EAM (force field) predicts that CoPdNi6 [P-6m2] has an elastic constant C44 of 49.34 GPa, a Poisson's ratio (Hill average) of 0.325, a longitudinal speed of sound in a polycrystal of 5.164 km/s, a transverse speed of sound in a polycrystal of 2.629 km/s and an elastic Debye temperature of 387.9 K.
SevenNet-0 (machine-learned potential) predicts that Cr3Te4 [R-3] has an elastic constant C44 of 18.65 GPa, a Poisson's ratio (Hill average) of 0.239, a longitudinal speed of sound in a polycrystal of 2.362 km/s, a transverse speed of sound in a polycrystal of 1.383 km/s and an elastic Debye temperature of 158.0 K.
PET-OMat-S (machine-learned potential) gives MgCoSn [P4/nmm] (on the lattice of MgCoGe) an elastic constant C44 of 3.19 GPa and a Poisson's ratio (Hill average) of 0.408.
DFT (r2SCAN) predicts that BaMoPO6 [P312] has an elastic constant C44 of 36.82 GPa, a largest spin moment on one atom of 0.836 μB, a Poisson's ratio (Hill average) of 0.327, a longitudinal speed of sound in a polycrystal of 6.080 km/s, a transverse speed of sound in a polycrystal of 3.081 km/s and an elastic Debye temperature of 429.9 K.
PET-MAD-S 1.6 (machine-learned potential) gives TiWAlC [P-6m2] an elastic constant C44 of 133.7 GPa, a Poisson's ratio (Hill average) of 0.200, a longitudinal speed of sound in a polycrystal of 6.257 km/s, a transverse speed of sound in a polycrystal of 3.834 km/s and an elastic Debye temperature of 530.8 K.
PET-OMat-S (machine-learned potential) gives Sc6MnAs2 [P-62m] an elastic constant C44 of 57.10 GPa, a Poisson's ratio (Hill average) of 0.255, a longitudinal speed of sound in a polycrystal of 5.385 km/s, a transverse speed of sound in a polycrystal of 3.088 km/s and an elastic Debye temperature of 375.9 K.
PET-OMat-S (machine-learned potential) predicts that TiNb2Ru4Al [R-3m] has an elastic constant C44 of 89.69 GPa, a Poisson's ratio (Hill average) of 0.313, a longitudinal speed of sound in a polycrystal of 6.055 km/s, a transverse speed of sound in a polycrystal of 3.157 km/s and an elastic Debye temperature of 425.0 K.
DFT (r2SCAN) gives Co2CuAl [P4/mmm] (remark: doubtful) an elastic constant C44 of 140.3 GPa, a Poisson's ratio (Hill average) of 0.365, a longitudinal speed of sound in a polycrystal of 5.593 km/s, a transverse speed of sound in a polycrystal of 2.578 km/s and an elastic Debye temperature of 384.0 K.
DFT (r2SCAN) predicts that V4C2SnGe [P-6m2] has an elastic constant C44 of 115.5 GPa, a Poisson's ratio (Hill average) of 0.275, a longitudinal speed of sound in a polycrystal of 6.517 km/s, a transverse speed of sound in a polycrystal of 3.628 km/s and an elastic Debye temperature of 517.5 K.
DFT (r2SCAN) predicts that HfNb2N [P4/nmm] has an elastic constant C44 of 45.31 GPa, a Poisson's ratio (Hill average) of 0.368, a longitudinal speed of sound in a polycrystal of 5.228 km/s, a transverse speed of sound in a polycrystal of 2.390 km/s and an elastic Debye temperature of 324.5 K.
DFT-LDA gives IrSF [P3m1] (remark: doubtful: it relaxed to a cell whose proportions differ from the given one's by over 8%) an elastic constant C44 of 35.55 GPa and a Poisson's ratio (Hill average) of 0.273.
PET-OMat-S (machine-learned potential) gives Ti3MnFe2 [P4/mmm] an elastic constant C44 of 62.95 GPa, a Poisson's ratio (Hill average) of 0.301, a longitudinal speed of sound in a polycrystal of 6.603 km/s, a transverse speed of sound in a polycrystal of 3.524 km/s and an elastic Debye temperature of 498.6 K.
SevenNet-l3i5 (machine-learned potential) gives CsKNaAs [P-3m1] (on the lattice of CsKNaP) an elastic constant C44 of 10.24 GPa, a Poisson's ratio (Hill average) of 0.292, a longitudinal speed of sound in a polycrystal of 3.235 km/s, a transverse speed of sound in a polycrystal of 1.754 km/s and an elastic Debye temperature of 178.2 K.
SevenNet-0 (machine-learned potential) predicts that Al2SnS [I-42d] has an elastic constant C44 of 14.84 GPa, a Poisson's ratio (Hill average) of 0.406, a longitudinal speed of sound in a polycrystal of 4.661 km/s, a transverse speed of sound in a polycrystal of 1.852 km/s and an elastic Debye temperature of 216.8 K.
MACE-MPA-0 (machine-learned potential) gives BeAu2SiTe4 [I-42m] an elastic constant C44 of 17.08 GPa, a Poisson's ratio (Hill average) of 0.377, a longitudinal speed of sound in a polycrystal of 3.113 km/s, a transverse speed of sound in a polycrystal of 1.383 km/s and an elastic Debye temperature of 152.3 K.
MACE-MPA-0 (machine-learned potential) gives LiYbSn [P-6m2] an elastic constant C44 of 19.18 GPa, a Poisson's ratio (Hill average) of 0.226, a longitudinal speed of sound in a polycrystal of 3.183 km/s, a transverse speed of sound in a polycrystal of 1.893 km/s and an elastic Debye temperature of 214.6 K.
PET-OMat-S (machine-learned potential) gives TiPdAl [P6_3/mmc] an elastic constant C44 of 26.37 GPa, a Poisson's ratio (Hill average) of 0.343, a longitudinal speed of sound in a polycrystal of 5.576 km/s, a transverse speed of sound in a polycrystal of 2.726 km/s and an elastic Debye temperature of 366.0 K.
SevenNet-0 (machine-learned potential) predicts that Pb2CdS3 [I4/mmm] has an elastic constant C44 of 9.16 GPa, a Poisson's ratio (Hill average) of 0.306, a longitudinal speed of sound in a polycrystal of 3.101 km/s, a transverse speed of sound in a polycrystal of 1.640 km/s and an elastic Debye temperature of 185.6 K.
MACE-MPA-0 (machine-learned potential) predicts that Fe5RhCu2 [I4/mmm] has an elastic constant C44 of 99.06 GPa, a Poisson's ratio (Hill average) of 0.366, a longitudinal speed of sound in a polycrystal of 5.176 km/s, a transverse speed of sound in a polycrystal of 2.382 km/s and an elastic Debye temperature of 344.9 K.
PET-OMat-S (machine-learned potential) gives TaNb2CN2 [P3m1] an elastic constant C44 of 167.6 GPa, a Poisson's ratio (Hill average) of 0.242, a longitudinal speed of sound in a polycrystal of 7.472 km/s, a transverse speed of sound in a polycrystal of 4.360 km/s and an elastic Debye temperature of 642.4 K.
PET-OMAD-S (machine-learned potential) gives ZrNb2AlC2 [P6_3/mmc] an elastic constant C44 of 135.2 GPa, a Poisson's ratio (Hill average) of 0.228, a longitudinal speed of sound in a polycrystal of 7.001 km/s, a transverse speed of sound in a polycrystal of 4.159 km/s and an elastic Debye temperature of 570.6 K.
DFT (r2SCAN) predicts that CoAu2In2 [P3m1] has an elastic constant C44 of 40.41 GPa and a largest spin moment on one atom of 1.696 μB.
PET-OMat-S (machine-learned potential) predicts that Sc3Ir2Zn [P4/mmm] has an elastic constant C44 of 78.25 GPa, a Poisson's ratio (Hill average) of 0.310, a longitudinal speed of sound in a polycrystal of 4.554 km/s, a transverse speed of sound in a polycrystal of 2.391 km/s and an elastic Debye temperature of 307.3 K.
HSEsol gives Heusler Co2FeGa an elastic constant C44 of 57.68 GPa, a largest spin moment on one atom of 3.178 μB, a Poisson's ratio (Hill average) of 0.316, a longitudinal speed of sound in a polycrystal of 4.898 km/s, a transverse speed of sound in a polycrystal of 2.539 km/s and an elastic Debye temperature of 377.0 K.